DFT results

NO adsorbed on Si(100)-(2×1), with one Cl on each dimer atom, coverage 0.85 per nm², intact / HSE06-D3//r2SCAN+rVV10 (remark: not checked against measurements; the gap nearly closes, so it's sensitive to the cell and method; at best metastable, as a reacted form is lower in r2SCAN+rVV10) / ΔE_ads (negative means binding): -0.10 eV
NH3 adsorbed on Mo(110) / optB88-vdW//rev-vdW-DF2 (remark: the same calculation in rev-vdW-DF2 missed its lab check) / binding energy to the surface (negative if bound): -1.12 eV
AlH(CH3)I adsorbed on Al-terminated γ-TiAl(110) / optB88-vdW//rev-vdW-DF2 (remark: the same calculation in rev-vdW-DF2 missed its lab check; some starts fell apart, so it may be short-lived) / binding energy to the surface (negative if bound): -1.88 eV / ΔE_form (ref. Al(s), CH4(g), HI(g), H2(g)): -1.98 eV
acetic acid adsorbed on bare β-Ga2O3(010), coverage 0.73 per nm², intact / rev-vdW-DF2//r2SCAN+rVV10 (remark: the surface is metastable, as it has a lower form; at best metastable, as a reacted form is lower in r2SCAN+rVV10; a bond of the surface opens) / ΔE_ads (negative means binding): -1.83 eV
Mn(EtCp)2 adsorbed on hydroxylated α-Al2O3(0001), with 15.3 bridging OH per nm², coverage 0.73 per nm², intact / rev-vdW-DF2//r2SCAN+rVV10 (remark: not checked against measurements) / ΔE_ads (negative means binding): -0.88 eV
NO adsorbed on Ir(111) precovered with 9.7 O per nm², 1.03 nm² cell / RPBE//rev-vdW-DF2 (remark: the same calculation in rev-vdW-DF2 missed its lab check on clean surfaces; the layer rearranges into a higher form than its reference, and a lower one may exist; the search may have missed a lower arrangement of the layer) / binding energy to the surface (negative if bound): -0.91 eV / ΔΔE_ads vs. clean surface (positive = weaker binding): 0.64 eV
SiH4 adsorbed on hydroxylated wurtzite ZnO(0001), with 5.6 bridging OH per nm², coverage 0.92 per nm², intact / r2SCAN+rVV10 (remark: not checked against measurements; the slab has an unscreened polarization field; at best metastable, as a reacted form is lower in r2SCAN+rVV10; a bond of the surface opens) / ΔE_ads (negative means binding): -0.86 eV
HCl adsorbed on the Cu (111) facet / r2SCAN+rVV10//rev-vdW-DF2 (remark: the same calculation in rev-vdW-DF2 missed its lab check) / binding energy to the surface (negative if bound): -0.25 eV
RuCp2 adsorbed on TiN(111), with a full layer of O in the places of the next N, coverage 1.08 per nm², intact / RPA@PBEsol//r2SCAN+rVV10 (remark: not checked against measurements; an idealized termination; a bond of the surface opens) / ΔE_ads (negative means binding): -0.64 eV
MoO2Cl2 on hydroxylated hexagonal La2O3(0001) at 10.0 OH nm⁻², coverage 0.83 per nm², intact / r2SCAN+rVV10 (remark: not checked against measurements; partly dissociated, with a bond stretched by over 18%; one of several forms of this termination; the surface is metastable, as it has a lower form; a bond of the surface opens) / ΔE_ads (negative means binding): -3.17 eV
atomic O adsorbed on fluorinated monoclinic ZrO2(001), with 7.5 bridging F per nm², coverage 0.93 per nm² / HSE06-D3//r2SCAN+rVV10 (remark: not checked against measurements) / ΔE_ads (negative means binding): -1.85 eV / energy of adsorption from half an isolated O2 molecule: 0.86 eV
(CH3)2NH adsorbed on the clean Pt(111) surface, coverage 0.94 per nm², intact / rev-vdW-DF2 (remark: the same calculation in r2SCAN+rVV10 missed its lab check) / ΔE_ads (negative means binding): -1.48 eV
AlH(CH3)F on the Al/Ir-terminated (110) surface of IrAl / RPBE//rev-vdW-DF2 (remark: the same calculation in rev-vdW-DF2 missed its lab check; a bond is so stretched that an adsorbate may be little more than its pieces) / binding energy to the surface (negative if bound): -2.51 eV / ΔE_form (ref. Al(s), CH4(g), HF(g), H2(g)): -2.71 eV
NH3 adsorbed on a free monolayer of WS2, coverage 0.72 per nm², intact / RPA+rSE@PBEsol//r2SCAN+rVV10 (remark: not checked against measurements) / ΔE_ads (negative means binding): -0.17 eV
Cl atom adsorbed on bare RuAl(110), coverage 1.00 per nm² / vdW-DF2 (remark: the same calculation in r2SCAN+rVV10 missed its lab check) / ΔE_ads (negative means binding): -3.15 eV / energy of adsorption from half an isolated Cl2 molecule: -2.01 eV
MeOH adsorbed on a free monolayer of MoS2, with one top S in 16 missing, coverage 0.72 per nm², intact / RPBE-D3//r2SCAN+rVV10 (remark: not checked against measurements) / ΔE_ads (negative means binding): -0.29 eV